When SiH2I2 adsorbed on a full inhibitor layer of (dimethylamino)trimethylsilane (bound by SiMe3(NMe2) + H* → SiC3H9* + C2H7N; 0.7 per nm²) on amorphous SiO2 with a methylated surface, used as a model of SiOCH, having 2.8 Si-CH3 and 1.4 OH per square nanometer (supercell area 1.45 nm², p_gas = 10 Pa) is calculated with transition-state theory on HSE06-D3(BJ)//r2SCAN+rVV10 (remark: not checked against measurements; one patch of a glass that a learned potential made; the slab may have a lower form; with estimated vibrations), the log10 θ_eq of the intact molecule at 400 °C, neglecting reactions is -8.0.
When MoCl5 adsorbed on a full inhibitor layer of p-toluidine (bound by toluidine → C7H8N* + ½ H2; 2.0 per nm²), less one molecule per cell, on bare (110) face of tungsten (supercell area 1.48 nm², p_gas = 10 Pa) is calculated with transition-state theory on optB88-vdW//r2SCAN+rVV10 (remark: not checked against measurements; with estimated vibrations), the log10 θ_eq of the intact molecule at 400 °C, neglecting reactions is 0.0.
When H2 adsorbed on β-Si3N4(0001) with 6.0 OH and 6.0 NH per nm², carrying the product of O-H* + Ru(EtCp)2 → O-Ru(EtCp)* + EtCpH (1.50 nm² cell, gas at 10 Pa) is calculated with transition-state theory on HSE06-D3(BJ)//r2SCAN+rVV10 (remark: not checked against measurements; includes a rearrangement of the surface; the slab has a lower form), the log10 θ_eq of the intact molecule at 250 °C, neglecting reactions is -6.3.